crystal & symmetry & case & functional & remark & result \\
\hline
In-N bond oxidation in an aqueous medium with Br$_2$ as the oxidizing agent (InN represented by an In(OH)$_2$(H$_2$O)-NH$_2$ cluster) & - & 3 more waters included explicitly, 1 mol dm⁻³ etchant, oxidation proceeds stepwise & PBE0-D3(BJ)/SMD//B3LYP-D4 & this method missed its lab check; the change with temperature is unreliable; rough, as its top isn't a saddle; the metal has fewer neighbors than in many solids, so may react far more easily than its film; the metal may hold too few waters; ωB97M-V's barriers on metals are below measured ones & per-bond log10 TST rate (rate in s⁻¹) for 1 M etchant at T = 80 °C 1.2 \\
the gas-phase silylation InCl3 + SiH2Cl2 → In(SiHCl2)Cl2 + HCl & - & - & transition-state theory with Eckart tunneling on PBE0-D3(BJ)//ωB97X-D3(BJ) & not checked against measurements & log10 rate constant (cm3 molecule-1 s-1, 100 °C, high-P limit) -32.2; log10 rate constant (cm3 molecule-1 s-1, 200 °C, high-P limit) -28.5; log10 rate constant (cm3 molecule-1 s-1, 300 °C, high-P limit) -26.0; log10 rate constant (cm3 molecule-1 s-1, 400 °C, high-P limit) -24.2 \\
splitting of surface-bound CH$_2$NH$_2$ into surface-bound CHNH$_2$ and one hydrogen adatom on the molybdenum/silicon-terminated (110) face of tetragonal MoSi$_2$ & - & - & harmonic transition-state theory on optB88-vdW//rev-vdW-DF2 & the same calculation in rev-vdW-DF2 missed its lab check on barriers & log10 of the forward rate coefficient in s⁻¹ at 200 °C 4.0; log10 of the forward rate coefficient in s⁻¹ at 300 °C 5.4; log10 of the forward rate coefficient in s⁻¹ at 400 °C 6.5; log₁₀(k_−1/s⁻¹), reverse step, per site with θ = 1 for each reacting adsorbate, T = 300 °C 6.3 \\
initially unpassivated copper (110) surface with chlorine adsorbed to an areal density of 5.6 atoms/nm² & - & reaction Cl(g) → Cl(surface), 0.72 nm² supercell & rev-vdW-DF2//r2SCAN+rVV10 & r2SCAN+rVV10 missed its lab check & cumulative average reaction energy up to this coverage, starting from zero -3.64 eV \\
Si(001)/SiO$_2$/HfO$_2$ structure with lanthanum incorporated in the gate dielectric & - & O atom (bonded to 2 Si at 1.65 to 1.66 Å with an angle of 140°; 1.7 Å from the defect's centre; at the Si/SiO2 interface at the channel's lower face) at a Si dangling bond (backed by two Si and one O) (charge 0; spin moment 1 μB; 0.4 Å into the Si from the Si/SiO2 interface at the channel's lower face) in a stack & PBEsol ΔSCF on HSE06 geometries & atoms' shifts narrowly missed their lab check; one small model of the interface; the mean of any spin-split line & defect-induced shift in the O 1s binding energy of the same atom -0.09 eV \\
[Pt(NH$_3$)$_4$]²⁺(aq) & - & singlet with a square-planar ligand arrangement & ωB97M-V/SMD//B3LYP-D4 with 12 explicit outer waters & - & summed IAO partial charge of the outer waters 0.26 e \\
gas-phase reaction Si(GeH3)Cl3 → SiCl3 + GeH3 & - & - & CCSD(T)//PBE0-D3(BJ) & - & bond strength as the dissociation enthalpy at T = 298 K 311.3 kJ mol⁻¹ \\
clean (0001) facet of Ru & - & tricarbonyl(1,3-cyclohexadiene)ruthenium adsorbed on a full inhibitor layer of acetic acid (bound by AcOH → C2H3O2* + ½ H2; 7.6 per nm²), less one molecule per cell,, surface cell area 1.57 nm² & rev-vdW-DF2//r2SCAN+rVV10 & not checked against measurements & molecular E$_{ads}$, negative for exothermic adsorption -0.36 eV \\
gas-phase dissociative ionization e⁻ + Rh(EtCp)(CO) → Rh(CO) + EtCp⁺ + 2 e⁻ & - & - & ωB97M-V//ωB97X-D3(BJ) & not checked against measurements; a ground state's spin is unsure & thermochemical reaction threshold ΔE(0 K) 10.79 eV \\
borophosphosilicate glass (Si$_{28}$B$_6$P$_4$O$_{75}$, B:P:Si = 3:2:14) & - & one H2O molecule, saddle-point configuration, bottleneck ring of one model cell (5 Si, 1 B, 1 P, 7 O), center-to-nearest-atom distance 2.12 Å in the undisturbed glass, minimum contact distance 1.91 Å (H···O) & r2SCAN+rVV10 & the glass is a bond-switching model; a lower path may be missing & 7th highest harmonic frequency of the guest (host atoms fixed) 270 1/cm; 8th highest harmonic frequency of the guest (host atoms fixed) 240 1/cm \\
Ti(CH$_3$CH(CH$_2$)CH$_3$)Br$_3$* + H* → TiBr$_3$* + CH$_3$CH(CH$_3$)CH$_3$* on the Al-terminated Al$_3$Ti(110) surface & - & - & RPBE//rev-vdW-DF2 & - & E$_a$ relative to separately adsorbed reactants 0.48 eV \\
amorphous InGaZnO4 of low density (4.75 g/cm³) & - & 10 non-hydroxyl O atoms (those within 4 Å of the defect) at interstitial H (charge -1; as a hydroxyl; nearest metals Ga at 2.4 Å, Zn at 2.5 Å, In at 2.5 Å, Zn at 3.0 Å and In at 3.0 Å) & DFT (r2SCAN) & not checked against measurements; a learned potential made the glass; it may ionize in a larger cell; metals trap two of the electrons, and in HSE06 such forms are almost never as stable as charge +1; without the cell's charged background, about 0.2 eV higher per unit of positive charge & average initial-state O 1s core-level binding energy shift relative to the same atoms in the defect-free structure -0.01 eV \\
gaseous Ru(CO)4(PH3) & - & - & ωB97M-V//PBE0-D3(BJ) & - & ground-state spin multiplicity 1 \\
gas-phase silylation Ir(Me-amd)(CO)2 + SiH4 → Ir(SiH3)(CO)2 + HMe-amd & - & HMe-amd: N,N'-dimethylacetamidine, Me-amd: N,N'-dimethylacetamidinate & ωB97M-V//ωB97X-D3(BJ) & not checked against measurements & enthalpy of the singlet transition state for step 1 of 2 relative to the separated reactants at 298 K 39.0 kJ mol⁻¹ \\
t-ZrO$_2$:Ag (P42/nmc) with 6.25% Ag on the cation sublattice and 4.69% charge-compensating V_O on the O sublattice & - & fully relaxed Zr$_{30}$Ag$_2$O$_{61}$ supercell, one special quasi-random structure & hybrid DFT (HSE06) & not checked against measurements; the tetragonal cell is distorted, and is tetragonal only on average & shortest pseudocubic lattice parameter 5.112 Å; intermediate axis length of the pseudocubic unit cell 5.115 Å; long-axis lattice parameter of the pseudocubic cell 5.178 Å \\
GaN & P63mc & Ti on Ga's site at the threading screw (c-type) dislocation, Burgers vector [0001], line along [0001], lowest core structure found, one defect per 10.4 Å of line & DFT (r2SCAN) & this method missed its lab check in Si & binding energy to the dislocation in charge state +1 (positive = attractive) 0.95 eV \\
beta-Ga$_2$O$_3$ & - & scandium substitutional on gallium ($\mathrm{Sc_{Ga}}$), Ga_oct site, q = 0 & DFT-PBEsol & - & separation between the scandium atom and each of its 3 nearest oxygen atoms 2.03 Å; Sc–O bond-stretching stiffness for each of the 3 O atoms closest to Sc 7.1 eV/Å²; distance between Sc and its 4th closest O neighbour 2.13 Å; Sc–O stretching force constant for the 4th nearest O atom 3.9 eV/Å²; interatomic distance r between Sc and its 5th–6th closest O atoms 2.17 Å; radial spring constant between scandium and the 5th to 6th closest oxygen atoms 2.6 eV/Å² \\
the gas-phase dissociative ionization e⁻ + InH3(NMe3) → InH3⁺ (as loosely held pieces) + NMe3 + 2 e⁻ & - & - & B2GP-PLYP-D3(BJ)//ωB97X-D3(BJ) & not checked against measurements & thermochemical reaction threshold ΔE(0 K) 10.47 eV \\
ZnO (space group P63mc) doped with 2.6×10²¹ cm⁻³ Be (6.25% of the Zn sublattice) & - & periodically repeated neutral dopants, lattice constants fixed at the undoped r2SCAN values, no SOC & LAK on r2SCAN geometries & not checked against measurements & electron–dopant scattering potential (rms matrix element × cell volume) for states 0.60 Å⁻¹ apart and 1.05 eV from the band edge 34 eV Å³ \\
gaseous TaCl3⁻ & - & quartet, anion of: tantalum trichloride & ωB97X-D3(BJ) & a ground state's spin is unsure & harmonic frequency ω_1 (of 6 modes, lowest first) 45 1/cm; harmonic frequency ω_2 (of 6 modes, lowest first) 70 1/cm; harmonic frequency ω_3 (of 6 modes, lowest first) 72 1/cm; harmonic frequency ω_4 (of 6 modes, lowest first) 318 1/cm; harmonic frequency ω_5 (of 6 modes, lowest first) 330 1/cm; harmonic frequency ω_6 (of 6 modes, lowest first) 330 1/cm \\
gaseous AlH2Br & - & - & PBE0-D3(BJ) & - & center-to-ligand Al-Br distance 2.252 Å; center-to-ligand Al-H distance 1.574 Å; IAO atomic charge at the Al center 0.77 e; Bader charge of the central Al atom 2.24 e \\
bare monoclinic-phase HfO$_2$ ($\bar{1}$11) substrate & - & C atom (bonded to 2 H, C and Ga; C-C 1.53 Å, C-Ga 2.00 Å) of intact adsorbed GaEt3, areal coverage of 0.76 per square nanometer & PBEsol ΔSCF on r2SCAN+rVV10 geometries & its lab check passed, but had no case like this & C 1s core-level binding energy (CLBE, from the surface's pre-adsorption vacuum level, aligned to one measured peak) 288.79 eV \\
the gas-phase ion-pair formation e⁻ + SbMe2(NHMe) → SbMe(NHMe)⁺ + CH3⁻ + e⁻ & - & - & B2GP-PLYP-D3(BJ)//ωB97X-D3(BJ) & not checked against measurements & thermochemical reaction threshold ΔE(0 K) 8.89 eV \\
zinc-blende InAs & F-43m & interstitial P & r2SCAN+rVV10 & - & nearest-neighbour distance d$_{NN}$ of P (neighbour: As), charge +1 2.31 Å \\